DFT results

Compound & Case & Theory & Remark & Result \\
\hline
O vacancy with 2 added H atoms near the amorphous HfO2/amorphous In3GaZn2O8 interface & distance from interface 2 into the amorphous In3GaZn2O8: 0.5 Å & HISS & one site in one model; one charge is only metastable; the glass itself may hold the carrier; the same calculation in HSE06 missed its lab check & transition level above valence band of amorphous In3GaZn2O8 (+2/0) 3.58 eV \\
near-interfacial H_i defect in an a-Al2O3/a-In3GaZn2O8 stack & d = 3.2 Å from interface 1 into a-Al2O3, bonding: 1 O (q = +1), 2 Al + 1 Zn (q = -1) & DFT-r2SCAN & one site in one model; one charge is only metastable; its depth differs with its charge; the same calculation in HSE06 missed its lab check & transition level above valence band of amorphous In3GaZn2O8 (+1/-1) 2.97 eV; transition level above valence band of amorphous In3GaZn2O8 (0/-1) 1.53 eV \\